{"compound": "AgCuAl2O4", "space_group": "P-6m2, hexagonal", "system": "electrons as charge carriers", "method": "HSE06 + spin-orbit coupling", "Seebeck coefficient at 600 K (doping 1e+18 per cm³) [μV/K]": -579, "Seebeck coefficient at 600 K (doping 1e+19 per cm³) [μV/K]": -382, "Seebeck coefficient at 600 K (doping 1e+20 per cm³) [μV/K]": -193, "Seebeck coefficient at 600 K (doping 1e+21 per cm³) [μV/K]": -45}
{"compound": "HoAgSe2", "space_group": "P212121, orthorhombic", "method": "r²SCAN", "largest shear thickness coupling k2 [%]": 0.2, "largest clamped film e31f [C/m²]": 0.12, "largest harvesting figure [GPa]": 0.1}